Simulation summary

formula  symmetry  method  result
orthorhombic YMnInTe<sub>3</sub>  Cmcm  r2SCAN+SOC  orbital moments (spins along [1 −0.54 0], Mn) 0.041 μB; orbital moments (spins along [1 0.15 0], Mn) 0.040 μB
Fe2Pd8Ag  C2/m  r2SCAN+SOC  orbital moments (spins along b, Fe) 0.059 μB; orbital moments (spins along [0.30 0 1], Fe) 0.059 μB
orthorhombic MnVF<sub>5</sub>  Immm  r2SCAN+SOC  orbital moments (spins along [−0.04 1 0], V) -0.037 μB
monoclinic MnSnTe<sub>4</sub>  P2/m  r2SCAN+SOC  orbital moments (spins along [1 0 −0.01], Mn) 0.053 μB
hexagonal Sc<sub>2</sub>Fe<sub>3</sub>Si  P6<sub>3</sub>/mmc  r2SCAN+SOC  orbital moments (spins along c, Fe) 0.048 μB; orbital moments (spins along a, Fe) 0.042 μB
monoclinic CrCl<sub>3</sub>  -  r2SCAN+SOC  orbital moments (spins along [1 0 −0.08], Cr) -0.016 μB
hexagonal Cs<sub>3</sub>Mo<sub>2</sub>Br<sub>9</sub>  P6<sub>3</sub>/mmc  r2SCAN+SOC  orbital moments (spins along c, Mo) -0.011 μB; orbital moments (spins along a, Mo) -0.012 μB
rhombohedral Cr<sub>2</sub>GaC  R-3m  r2SCAN+SOC  orbital moments (spins along c, Cr) -0.010 μB; orbital moments (spins along c, Ga) -0.002 μB; orbital moments (spins along a, Cr) -0.011 μB; orbital moments (spins along a, Ga) 0.000 μB
orthorhombic MnAu<sub>3</sub>Ga  Cmcm  r2SCAN+SOC  orbital moments (spins along c, Mn) 0.001 μB; orbital moments (spins along c, Ga) 0.004 μB; orbital moments (spins along a, Mn) 0.002 μB; orbital moments (spins along a, Ga) 0.002 μB
tetragonal CaMnNiAs<sub>2</sub>  I-4m2  r2SCAN+SOC  orbital moments (spins along c, Mn) 0.015 μB; orbital moments (spins along c, As) 0.001 μB; orbital moments (spins along a, Mn) 0.017 μB; orbital moments (spins along a, As) 0.003 μB
orthorhombic FeNi<sub>2</sub>  Immm  r2SCAN+SOC  orbital moments (spins along c, Fe) 0.059 μB; orbital moments (spins along a, Fe) 0.047 μB
MnTeSe4  C2/m  r2SCAN+SOC  orbital moments (spins along [1 0 −0.57], Mn) 0.041 μB
trigonal RhPd<sub>7</sub>Pt<sub>4</sub>  P-3m1  r2SCAN+SOC  orbital moments (spins along c, Rh) 0.083 μB; orbital moments (spins along a, Rh) 0.092 μB
monoclinic NbVO<sub>4</sub>  P2/c  r2SCAN+SOC  orbital moments (spins along [1 0 0.87], V) -0.039 μB
orthorhombic LaCoSb  Cmcm  r2SCAN+SOC  orbital moments (spins along c, La) -0.006 μB; orbital moments (spins along a, La) 0.009 μB
monoclinic MnCl<sub>4</sub>  P2/c  r2SCAN+SOC  orbital moments (spins along [2 0 −3], Mn) 0.007 μB; orbital moments (spins along b, Mn) 0.001 μB
tetragonal Mn<sub>2</sub>Pd<sub>9</sub>Sb  P4/mmm  r2SCAN+SOC  orbital moments (spins along c, Mn) 0.014 μB; orbital moments (spins along a, Mn) 0.014 μB
MoCrCoIr  Pmmm  r2SCAN+SOC  orbital moments (spins along a, Ir) -0.003 μB
orthorhombic Ni<sub>2</sub>RuPt<sub>3</sub>  Cmmm  r2SCAN+SOC  orbital moments (spins along a, Ru) 0.063 μB; orbital moments (spins along c, Ru) 0.046 μB
tetragonal NbFe<sub>2</sub>Pt  P4/mmm  r2SCAN+SOC  orbital moments (spins along c, Nb) -0.033 μB; orbital moments (spins along c, Fe) 0.050 μB; orbital moments (spins along c, Pt) -0.003 μB; orbital moments (spins along a, Fe) 0.053 μB; orbital moments (spins along a, Pt) -0.001 μB
tetragonal Mn<sub>2</sub>ZnAl  P4/mmm  r2SCAN+SOC  orbital moments (spins along c, Mn) 0.011 μB; orbital moments (spins along a, Mn) 0.009 μB
rhombohedral LaCo<sub>2</sub>Al  R-3m  r2SCAN+SOC  orbital moments (spins along c, Al) -0.003 μB; orbital moments (spins along a, Al) 0.002 μB
orthorhombic Co<sub>2</sub>Ni<sub>5</sub>Pt  Immm  r2SCAN+SOC  orbital moments (spins along c, Pt) 0.086 μB; orbital moments (spins along a, Co) 0.061 μB
monoclinic TlSr<sub>2</sub>RuO<sub>6</sub>  C2/m  r2SCAN+SOC  orbital moments (spins along [−0.16 1 −0.01], Ru) -0.027 μB; orbital moments (spins along [0.97 0.31 1], Ru) -0.025 μB